Relaxed structures from a DFT study of the aqueous cleavage of the Zr-O bond of ZrF3-OZr(OH)3 (a cluster model of ZrO2) by HF2⁻; 3 further explicit waters

They can include metastable forms and fragments. Learned potentials proposed many of the starting structures.

The reactants' complex (5 F, 10 H, 7 O and 2 Zr atoms, charge -1, singlet), relaxed in B3LYP-D4 in a continuum of water:
24
pbc="F F F"
O -2.34 0.732 1.232
Zr -1.559 0.695 -0.876
O -1.494 -1.417 -0.193
O -1.78 0.05 -2.743
O 0.315 1.117 -0.659
Zr 2.173 0.873 0.043
F 2.202 2.465 1.244
F 3.162 1.811 -1.405
F 3.869 0.082 0.827
F 0.332 -2.572 -1.375
F -1.011 -1.046 2.36
O -2.525 2.451 -1.021
O 1.314 -0.339 1.738
O 2.213 -1.012 -1.176
H -2.4 1.595 1.671
H -1.31 -1.505 0.778
H -2.42 -0.52 -3.19
H -1.848 0.088 1.847
H -2.872 3.013 -0.316
H -0.753 -1.942 -0.687
H 0.368 -0.612 1.994
H 1.922 -0.79 2.343
H 1.416 -1.673 -1.27
H 3.024 -1.543 -1.166
